DFT results

| Crystal | Space group | Theory | Result |
|---|---|---|---|
| RbNaTeF6 | P312 | DFT-r2SCAN | electrons per atom (filled shells, F 2p) 5.7; band centre from the valence band top (filled shells, F 2p) -3.64 eV |
| V2CoIr2CuAl2 | P-4m2 | DFT-r2SCAN | electrons per atom (filled shells, V 3d) 3.9; band centre from the Fermi level (filled shells, V 3d) -2.50 eV; electrons per atom (filled shells, Co 3d) 7.8; band centre from the Fermi level (filled shells, Co 3d) -2.55 eV; electrons per atom (filled shells, Ir 5d) 8.0; band centre from the Fermi level (filled shells, Ir 5d) -3.95 eV |
| Ni6GeTe2 | I4mm | DFT-r2SCAN | electrons per atom (filled shells, Te 5s) 1.8; band centre from the Fermi level (filled shells, Te 5s) -12.64 eV; electrons per atom (filled shells, Te 5p) 4.3; band centre from the Fermi level (filled shells, Te 5p) -4.71 eV |
| Cd1 Cl1 O15 Rb4 V5 | P4 | DFT-r2SCAN | electrons per atom (filled shells, O 2p) 4.8; band centre from the valence band top (filled shells, O 2p) -2.01 eV; electrons per atom (filled shells, Cl 3p) 5.7; band centre from the valence band top (filled shells, Cl 3p) -0.66 eV |
| Li2EuGeSe2S2 | C2 | DFT-r2SCAN | electrons per atom (filled shells, Eu 5d) 1.3; electrons per atom (filled shells, Eu 4f) 7.0; band centre from the valence band top (filled shells, Eu 4f) -0.05 eV; electrons per atom (filled shells, Ge 4s) 1.2; band centre from the valence band top (filled shells, Ge 4s) -11.17 eV; electrons per atom (filled shells, Ge 4p) 2.2 |
| Cs2AuO2 | I4/mmm | r²SCAN+rVV10 | electrons per atom (filled shells, Cs 5p) 5.9; band centre from the valence band top (filled shells, Cs 5p) -8.34 eV; electrons per atom (filled shells, Au 5d) 9.3; band centre from the valence band top (filled shells, Au 5d) -4.06 eV; electrons per atom (filled shells, O 2p) 5.3; band centre from the valence band top (filled shells, O 2p) -2.62 eV |
| Ga1 Pt2 Ti3 | P4/mmm | DFT-r2SCAN | electrons per atom (filled shells, Ti 3d) 2.9; band centre from the Fermi level (filled shells, Ti 3d) -2.05 eV; electrons per atom (filled shells, Pt 5d) 8.9; band centre from the Fermi level (filled shells, Pt 5d) -4.20 eV; electrons per atom (filled shells, Ga 4s) 1.1; band centre from the Fermi level (filled shells, Ga 4s) -7.00 eV |
| N1 S1 Sb1 | P2$_1$/c | r²SCAN+rVV10 | electrons per atom (filled shells, Sb 5s) 1.8; band centre from the valence band top (filled shells, Sb 5s) -8.33 eV; electrons per atom (filled shells, Sb 5p) 2.4; band centre from the valence band top (filled shells, Sb 5p) -2.75 eV; electrons per atom (filled shells, N 2p) 3.0; band centre from the valence band top (filled shells, N 2p) -6.55 eV |
| KDy(C$_2$O$_4$)(SO$_4$)·H$_2$O | P2$_1$/c | r²SCAN+rVV10 | electrons per atom (filled shells, C 2p) 1.8; band centre from the valence band top (filled shells, C 2p) -6.52 eV; electrons per atom (filled shells, S 3p) 1.2; band centre from the valence band top (filled shells, S 3p) -5.88 eV; electrons per atom (filled shells, O 2p) 4.8; band centre from the valence band top (filled shells, O 2p) -3.08 eV |
| Ca1 Pt2 Si1 Sn1 | P4/nmm | DFT-r2SCAN | electrons per atom (filled shells, Pt 5d) 9.1; band centre from the Fermi level (filled shells, Pt 5d) -3.97 eV; electrons per atom (filled shells, Sn 5s) 1.4; band centre from the Fermi level (filled shells, Sn 5s) -8.01 eV; electrons per atom (filled shells, Sn 5p) 2.9; band centre from the Fermi level (filled shells, Sn 5p) -3.84 eV |
| Ca8 Mg2 Zn1 | C2/m | DFT-r2SCAN | electrons per atom (filled shells, Zn 3d) 10; band centre from the Fermi level (filled shells, Zn 3d) -7.07 eV |
| Mg1 Pt2 Rh1 Y3 Zn2 | Amm2 | DFT-r2SCAN | electrons per atom (filled shells, Y 4d) 2.2; band centre from the Fermi level (filled shells, Y 4d) -2.67 eV; electrons per atom (filled shells, Rh 4d) 8.8; band centre from the Fermi level (filled shells, Rh 4d) -2.33 eV; electrons per atom (filled shells, Pt 5d) 9.1; band centre from the Fermi level (filled shells, Pt 5d) -3.61 eV |
| Cu2 Mn1 S4 Zn1 | I$\bar{4}$2m | DFT-r2SCAN | electrons per atom (filled shells, S 3p) 5.0; band centre from the Fermi level (filled shells, S 3p) -3.41 eV |
| C$_{20}$H$_{20}$Br$_4$O$_8$ | P$\bar{1}$ | r²SCAN+rVV10 | electrons per atom (filled shells, C 2p) 2.6; band centre from the valence band top (filled shells, C 2p) -5.36 eV; electrons per atom (filled shells, H 1s) 0.7; band centre from the valence band top (filled shells, H 1s) -5.67 eV; electrons per atom (filled shells, O 2p) 4.4; band centre from the valence band top (filled shells, O 2p) -4.14 eV |
| Dy2 O4 Se1 Si1 | Pbcm | DFT-r2SCAN | electrons per atom (filled shells, Dy 5d) 1.3; band centre from the valence band top (filled shells, Dy 5d) -4.73 eV; electrons per atom (filled shells, Si 3p) 0.9; band centre from the valence band top (filled shells, Si 3p) -6.93 eV; electrons per atom (filled shells, O 2p) 5.0; band centre from the valence band top (filled shells, O 2p) -5.34 eV |
| Ga2 Sc2 Zn1 | C2/m | DFT-r2SCAN | electrons per atom (filled shells, Ga 4p) 2.9; band centre from the Fermi level (filled shells, Ga 4p) -2.53 eV |
| Mg4 Pt15 V1 | P4/mmm | DFT-r2SCAN | electrons per atom (filled shells, V 3d) 3.8; band centre from the Fermi level (filled shells, V 3d) -2.47 eV; electrons per atom (filled shells, Pt 5d) 9.0; band centre from the Fermi level (filled shells, Pt 5d) -3.45 eV |
| K3 O9 Os2 Sc1 | P$\bar{3}$m1 | DFT-r2SCAN | electrons per atom (filled shells, O 2p) 4.9; band centre from the Fermi level (filled shells, O 2p) -4.02 eV |
| Pb2US4 | Pbam | r²SCAN+rVV10 | electrons per atom (filled shells, S 3p) 4.6; band centre from the valence band top (filled shells, S 3p) -2.94 eV |
| Br6 In1 Na1 Np1 | P$\bar{3}$1c | r²SCAN+U | electrons per atom (filled shells, In 5s) 1.9; band centre from the valence band top (filled shells, In 5s) -2.23 eV; electrons per atom (filled shells, In 5p) 0.8; electrons per atom (filled shells, Np 6d) 2.2; electrons per atom (filled shells, Np 5f) 3.8; band centre from the valence band top (filled shells, Np 5f) -1.91 eV |
| ZrTi5C6 | C2/m | DFT-r2SCAN | electrons per atom (filled shells, Zr 4d) 2.9; electrons per atom (filled shells, Ti 3d) 2.7; electrons per atom (filled shells, C 2p) 3.3; band centre from the Fermi level (filled shells, C 2p) -2.94 eV |
| Ga1 Pd1 Y4 | C2/c | DFT-r2SCAN | electrons per atom (filled shells, Ga 4p) 2.6; band centre from the Fermi level (filled shells, Ga 4p) -1.56 eV |
| Cu5 Mo4 O30 Sr10 W1 | C2/m | r²SCAN+U | electrons per atom (filled shells, O 2p) 5.1; band centre from the valence band top (filled shells, O 2p) -2.48 eV |
| NaPbMoF6 | P-31c | r²SCAN+U | electrons per atom (filled shells, Pb 6s) 1.9; band centre from the valence band top (filled shells, Pb 6s) -5.84 eV; electrons per atom (filled shells, Pb 6p) 0.6; band centre from the valence band top (filled shells, Pb 6p) -5.09 eV; electrons per atom (filled shells, Mo 4d) 3.9; band centre from the valence band top (filled shells, Mo 4d) -2.48 eV |
| Ag1 N1 Sc3 | I4/mcm | DFT-r2SCAN | electrons per atom (filled shells, Sc 3d) 1.8; band centre from the Fermi level (filled shells, Sc 3d) -1.85 eV; electrons per atom (filled shells, Ag 4d) 9.7; band centre from the Fermi level (filled shells, Ag 4d) -5.08 eV; electrons per atom (filled shells, N 2p) 4.3; band centre from the Fermi level (filled shells, N 2p) -4.06 eV |
| O24 P6 V7 | P$\bar{1}$ | r²SCAN+U | electrons per atom (filled shells, V 3d) 3.2; band centre from the valence band top (filled shells, V 3d) -2.33 eV; electrons per atom (filled shells, P 3p) 1.0; band centre from the valence band top (filled shells, P 3p) -7.98 eV; electrons per atom (filled shells, O 2p) 5.0; band centre from the valence band top (filled shells, O 2p) -5.74 eV |
| K3 O12 S3 Yb1 | Cc | DFT-r2SCAN | electrons per atom (filled shells, S 3p) 1.2; band centre from the valence band top (filled shells, S 3p) -5.99 eV; electrons per atom (filled shells, O 2p) 4.9; band centre from the valence band top (filled shells, O 2p) -2.68 eV |
| Ba1 Cu6 Ge2 S8 | Pbcm | DFT-r2SCAN | electrons per atom (filled shells, Ba 5p) 6.0; band centre from the valence band top (filled shells, Ba 5p) -13.21 eV; electrons per atom (filled shells, Cu 3d) 9.8; band centre from the valence band top (filled shells, Cu 3d) -1.94 eV; electrons per atom (filled shells, Ge 4s) 1.2; band centre from the valence band top (filled shells, Ge 4s) -10.86 eV |
| Fe2 Ga4 Zr3 | C2/m | DFT-r2SCAN | electrons per atom (filled shells, Zr 4d) 3.1; band centre from the Fermi level (filled shells, Zr 4d) -1.97 eV; electrons per atom (filled shells, Fe 3d) 6.7; band centre from the Fermi level (filled shells, Fe 3d) -2.45 eV; electrons per atom (filled shells, Ga 4s) 1.1; band centre from the Fermi level (filled shells, Ga 4s) -6.93 eV |
| In1 N1 Sr4 | Cmcm | r²SCAN+rVV10 | electrons per atom (filled shells, In 5s) 1.6; band centre from the Fermi level (filled shells, In 5s) -4.87 eV; electrons per atom (filled shells, In 5p) 3.6; band centre from the Fermi level (filled shells, In 5p) -0.68 eV; electrons per atom (filled shells, N 2p) 4.9; band centre from the Fermi level (filled shells, N 2p) -1.83 eV |
| Rb1 Se2 V1 | Fddd | r²SCAN+rVV10 | electrons per atom (filled shells, Rb 4p) 6.0; band centre from the valence band top (filled shells, Rb 4p) -11.67 eV; electrons per atom (filled shells, V 3d) 3.8; band centre from the valence band top (filled shells, V 3d) -1.98 eV; electrons per atom (filled shells, Se 4p) 4.8; band centre from the valence band top (filled shells, Se 4p) -3.06 eV |
| As1 Hg1 K1 Se3 | P2$_1$/m | r²SCAN+rVV10 | electrons per atom (filled shells, As 4p) 2.7; electrons per atom (filled shells, Se 4p) 4.7; band centre from the valence band top (filled shells, Se 4p) -2.11 eV |